In3NiAg (space group P3m1) was studied in PBEsol (remark: without LO-TO splitting), where its maximum zone-center phonon frequency (no LO-TO splitting) equals 206 1/cm.
Mg3Sb2O8 (space group R-3m) was studied in PET-OMAD-S+D3(BJ) (machine-learned potential), where its Voigt–Reuss–Hill shear modulus equals 110.8 GPa, its VRH Young's modulus equals 257.7 GPa, its C11 equals 263.4 GPa, its C12 equals 39.05 GPa, its C13 equals 75.80 GPa and its C33 equals 238.8 GPa.